Calculations on trigonal MgZnNiF6 in P-31c with r2SCAN+U yield an average Bader volume of Mg of 4.4 Å3, an average Bader volume of Zn of 8.5 Å3, an average Bader volume of Ni of 9.0 Å3 and an average Bader volume of F of 12.7 Å3.
With r2SCAN+rVV10, we obtain for hexagonal ordered W0.25Mo0.75Se0.5S1.5 in P-6m2 an average Bader volume of W of 13.7 Å3, an average Bader volume of Mo of 12.5 Å3, an average Bader volume of Se of 22.7 Å3 and an average Bader volume of S of 21.2 Å3.
Calculations on rhombohedral Mn3Sc3Se8 in R-3m with r2SCAN yield an average Bader volume of Mn of 14.3 Å3, an average Bader volume of Sc of 10.7 Å3 and an average Bader volume of Se of 32.6 Å3.
With r2SCAN+U, we obtain for orthorhombic Mg3Cr2O8 in C222_1 an average Bader volume of Mg of 4.6 Å3, an average Bader volume of Cr of 7.5 Å3 and an average Bader volume of O of 14.1 Å3.
Calculations on orthorhombic Hf2Rh3Pd3 in Pmmm with r2SCAN yield an average Bader volume of Hf of 12.1 Å3, an average Bader volume of Rh of 16.7 Å3 and an average Bader volume of Pd of 16.3 Å3.
Calculations on rhombohedral Cs6PaO6 in R-3 with r2SCAN+rVV10 yield an average Bader volume of Cs of 34.2 Å3, an average Bader volume of Pa of 15.8 Å3 and an average Bader volume of O of 16.4 Å3.
With r2SCAN+U, we obtain for orthorhombic Ag4Cu3F10 in Immm an average Bader volume of Ag of 19.0 Å3, an average Bader volume of Cu of 8.1 Å3 and an average Bader volume of F of 12.0 Å3.
With r2SCAN+rVV10, we obtain for monoclinic Rb2MgU2Se6 in C2/m an average Bader volume of Rb of 29.2 Å3, an average Bader volume of Mg of 6.5 Å3, an average Bader volume of U of 20.7 Å3 and an average Bader volume of Se of 38.5 Å3.
With r2SCAN, we obtain for monoclinic Ac2O(CN2)2 in C2/c an average Bader volume of Ac of 21.8 Å3, an average Bader volume of C of 6.2 Å3, an average Bader volume of O of 14.0 Å3 and an average Bader volume of N of 16.8 Å3.
Calculations on Na3Zn2PdO6 in C2/m with r2SCAN yield an average Bader volume of Na of 7.6 Å3, an average Bader volume of Zn of 8.8 Å3, an average Bader volume of Pd of 10.8 Å3 and an average Bader volume of O of 12.9 Å3.
With r2SCAN, we obtain for tetragonal ScHf2Co3 in P4/mmm an average Bader volume of Sc of 10.9 Å3, an average Bader volume of Hf of 13.9 Å3 and an average Bader volume of Co of 18.7 Å3.
With r2SCAN, we obtain for rhombohedral Na3Y3ZrS8 in R-3m an average Bader volume of Na of 9.4 Å3, an average Bader volume of Y of 14.3 Å3, an average Bader volume of Zr of 12.5 Å3 and an average Bader volume of S of 33.6 Å3.